NiAs-type SnCu, +2% (0001) biaxial strain; HISS; lowest q = 0 optical phonon frequency ν_opt (minus sign if imaginary) 90.05 1/cm
Ba2TiPdO6 (space group No. 225), with the lattice vectors of Ba2ZrPdO6; r²SCAN; average nearest-neighbor distance ⟨dNN⟩ 2.198 Å; mean bond length between the Ti site and its 6 nearest neighbours 2.015 Å
MgYScHfO6 (space group R3); vdW-DF2; average electron effective mass 1.41 mₑ
Ti2NiAu (space group No. 99), under biaxial strain of +2.4% in the (100) plane, other dimensions fixed; HSE06; calculated band gap 0.00 eV